Within r2SCAN+rVV10, Y6As3TeSe2 (space group C2/m) is found to have an interband ε_2 at 0.5 eV of 6.2, an interband ε_2 at 0.75 eV of 3.9, an interband ε_2 at 1 eV of 6.1, an interband ε_2 at 1.25 eV of 2.8, an interband ε_2 at 1.5 eV of 1.7 and an interband ε_2 at 2 eV of 1.3.
Na2U3Se8 (space group C2/m) was studied in r2SCAN+rVV10, where its formation energy equals -1.34 eV per atom.
Within r2SCAN+U+rVV10 shifted to the HSE06 gap, tungsten tetrachloride (WCl4) (space group #2) is found to have a computed absorption onset relative to the band gap of 1.26 eV, an energy at which direct absorption first reaches 10 per micrometre of 2.67 eV, a linear absorption coefficient (direct transitions, 589 nm) of 0.00 per μm and a maximum theoretical PV efficiency for a 0.5-micrometer-thick absorber (direct absorption only) of 11.2 %.
PdNiSc2 (space group #123) was studied in DFT (r2SCAN), where its Sc-3d N(E_F) per eV per Sc atom equals 0.60, its Ni-3d N(E_F) per eV per Ni atom equals 0.45 and its Pd-4d N(E_F) per eV per Pd atom equals 0.17.
V3BiAg2S6 (space group #189) was studied in DFT (r2SCAN), where its volume dependence of the magnetic moment, ∂ln m/∂ln V equals 6.97 and its inverse volume compressibility equals 65.6 GPa.
MnYNa2Se4 (space group #10) was studied in DFT (r2SCAN), where its formation energy equals -1.46 eV per atom.
LiTlC2O6 (space group #148) was studied in DFT (r2SCAN), where its EFG tensor eigenvalue V_zz for C equals 2.91 ×10²¹ V/m², its electric field gradient asymmetry η at the carbon nucleus equals 0.00, its EFG tensor eigenvalue V_zz for O equals 11.8 ×10²¹ V/m², its electric field gradient asymmetry η at the oxygen nucleus equals 0.90, its magnitude of the O quadrupole coupling constant equals 7.30 MHz and its highest O NQR frequency equals 1.96 MHz.
Rh3ScLa2Ge4 (space group #115) was studied in DFT (r2SCAN), where its density of states at the Fermi level equals 0.55 per eV per atom.
Co2TaB (space group #14) was studied in DFT (r2SCAN), where its ρλ along the worst axis equals 70.1 ×10⁻¹⁶ Ω m².
Within r2SCAN+rVV10, Cs2CaIBr3 (space group Immm) is found to have a hole effective mass along b of 2.4 m_0, a m*_h,a of 16 m_0 and a hole effective mass along the c axis of 34 m_0.
Within DFT (r2SCAN), rhombohedral Co7Gd2 is found to have an interband ε_2 at 0.5 eV of 79, an interband ε_2 at 0.75 eV of 57, an interband ε_2 at 1 eV of 45, an interband ε_2 at 1.25 eV of 34, an interband ε_2 at 1.5 eV of 30 and an interband ε_2 at 2 eV of 24.
Cr3KO8 (space group #12) was studied in r2SCAN+U, where its EFG tensor eigenvalue V_zz for K equals -2.34 ×10²¹ V/m², its electric field gradient asymmetry η at the potassium nucleus equals 0.03, its magnitude of the K quadrupole coupling constant equals 3.41 MHz and its highest K NQR frequency equals 1.70 MHz.